At the HSE06 level, a Mg-for-Sn substitution (MgSn) in cassiterite (tin(IV) oxide) (charge +1, spin 3/2, about Cs symmetry, nucleus: Sn with 6 O at 2.00 to 2.18 Å, 2.18 Å from the atom with the most spin, mean of 2 alike) (remark: a lower, rearranged state exists; the ground state is unsure; the isotropic part lacks core polarization) shows a principal ¹¹⁹Sn hyperfine value (smallest in size) of 36.9 MHz, a principal ¹¹⁹Sn hyperfine value (middle in size) of 38.9 MHz and a principal ¹¹⁹Sn hyperfine value (largest in size) of 43.9 MHz.